S₂Sb(110) surface in C2/m, Sb-terminated, with SbS beneath; r2SCAN+rVV10; surface energy: 0.41 J/m2
Ba₃F₈Sr(102) surface in I4/mmm, Ba3F8Sr-terminated, with Ba3F8Sr beneath; DFT (r2SCAN); outward shift δz of outer F atoms with respect to mid-slab: -0.06 Å; outward shift δz of outer Sr atoms with respect to mid-slab: -0.27 Å; outward shift δz of outer Ba atoms with respect to mid-slab: -0.10 Å
Pa₃Rh₃Sb₄ in I4̄3d, H at an interstitial site (Hᵢ); r2SCAN with HSE06 band edges; no. of unpaired electrons for defect charge +1: 0.00; no. of unpaired electrons for defect charge 0: 1
rock-salt BaSe in Fm-3m, O on Se's site, in the growth that favours it most; r2SCAN+rVV10 with HSE06 band edges; formation energy at the VBM for charge state +2: 0.88 eV; formation energy at the VBM for charge state +1: 0.99 eV; formation energy at the VBM for charge state 0: 1.17 eV
FePRe(210) surface in Pnma, P-terminated, with Re beneath; DFT (r2SCAN); mean in-plane tensile surface stress: 2.9 N/m
Hf₂S₆Te in C2/m, H at an interstitial site (Hᵢ), in the growth that favours it most; r2SCAN+rVV10 with HSE06 band edges; midgap formation energy: 0.90 eV
BaSrSn2Se4 in P2/m, Sn vacancy, site 1f at 0 0.5 0.5; r2SCAN+rVV10 with HSE06 band edges (remark: further charges may be stable; By its imaginary polar vibration the perfect crystal would distort at 0 K, and these numbers are for the undistorted form); ε(-/2-) − E_v: 0.12 eV; E_c − ε(-/2-): 1.43 eV
tin(II) bromide in Pnma, diffusion of interstitial Br, ion charge: -1, path: the easiest; HSE06 on a learned potential's paths; diffusion energy barrier: 0.09 eV
Mg2PdF8 in C2/m, (001) surface, ending in 2 F over MgF2; DFT (r2SCAN); filled surface-state level above E_v: 0.50 eV; mean in-plane tensile surface stress: 1.4 N/m
Mg₅SSe₄(001) surface in Immm, terminated by a half layer of MgSe, with Se beneath, from the bulk band edges; DFT (r2SCAN); IP: 5.35 eV
CuGaMg₄(100) surface in I422, terminated by 2 Mg, with CuGa beneath; DFT (r2SCAN); work function: 3.50 eV
Ag3MnBr8 in C2/m; r2SCAN+U+rVV10; shortest Ag–Br bond length: 2.58 Å; shortest Mn–Br bond length: 2.64 Å